Calculated properties

crystal & case & theory & remark & principal ²⁹Si hyperfine value (smallest in size) [MHz] & principal ²⁹Si hyperfine value (middle in size) [MHz] & principal ²⁹Si hyperfine value (largest in size) [MHz] \\
\hline
silicon-I & Co(Si) center, charge -2, spin 3/2, about Td symmetry, nucleus: Si with 4 Si at 2.35 to 2.36 Å, 5.94 Å from the atom with the most spin, mean of 12 alike & hybrid DFT (HSE06) & sensitive to the k-mesh; the isotropic part lacks core polarization & -4.53 & -4.63 & -6.11 \\